Computed values

1. film of a-Sc0.9B0.1O1.5 on gallium antimonide: r²SCAN (remark: a learned potential made the glass; this method failed its lab check) dielectric film density 3.549 g cm⁻³, ε_inf (insulator) 4.021
2. film of a-Sc0.7Ga0.3O1.5 on gallium nitride: r²SCAN (remark: a learned potential made the glass) dielectric film density 4.095 g cm⁻³, ε_inf (insulator) 3.966
3. film of a-Sc0.8B0.2O1.5 on 4H-SiC: r²SCAN (remark: a learned potential made the glass) dielectric film density 3.402 g cm⁻³, ε_inf (insulator) 3.839
4. film of a-Al0.9Zn0.1O1.45 on single-layer tungsten disulfide: r²SCAN (remark: a learned potential made the glass; this method failed its lab check) dielectric film density 3.270 g cm⁻³, ε_inf (insulator) 2.810
5. film of a-Sc2O3 on gallium nitride: r²SCAN (remark: a learned potential made the glass) dielectric film density 3.718 g cm⁻³, ε_inf (insulator) 4.258
6. amorphous TiO2 on GaN: r²SCAN (remark: a learned potential made the glass) dielectric film density 3.211 g cm⁻³, ε_inf (insulator) 4.547
7. film of a-Sc0.7Ta0.3O1.8 on gallium nitride: r²SCAN (remark: a learned potential made the glass) dielectric film density 5.198 g cm⁻³, ε_inf (insulator) 4.100
8. film of a-Al0.8Lu0.2O1.5 on 4H-SiC: r²SCAN (remark: a learned potential made the glass) dielectric film density 4.456 g cm⁻³, ε_inf (insulator) 2.887